CsTlTeSe2 in C2/m by PBEsol+D3(BJ) (remark: doubtful: it includes the strain energy of another functional's geometry) → ΔH_f -0.54 eV/atom
TiFe2Rh in F-43m, (110)-oriented surface, 8.3 Å thick film by WC (remark: doubtful) → magnetization M 1.11 μB per atom
CoPd7 in Fm-3m by GGA-PBEsol → average DOS within approximately ±0.4 eV of the Fermi level 1.455 states/eV per atom, spin polarisation of the electronic states near the Fermi level -40.24 %, largest atomic spin magnetic moment 2.193 μ_B
Ir6NiGa5, (001)-oriented film, approx. thickness: 13 Å, orientation: {110} (parent cubic basis), substitution: Al for outermost Ga by PBEsol+DMFT → maximum long-time d-shell magnetic moment in the paramagnetic phase 0.338 μ_B, largest equal-time local magnetic moment of any d shell 1.080 μ_B, ratio of the quasiparticle effective mass to the band mass 1.255